CsAc2(IO6)(O2) (P2/m)
functional: r2SCAN
conduction-band effective mass: 0.82 mₑ